Q: What does DFT (LDA) give for lithium barium bismuth antimonide (Li₈Ba₂BiSb₃) in #6 (remark: doubtful: it includes the strain energy of another functional's geometry)?
A: The enthalpy of mixing ΔH_mix from the R3̄m end members Li₄BaBi₂ and Li₄BaSb₂ is 0.761 meV atom⁻¹.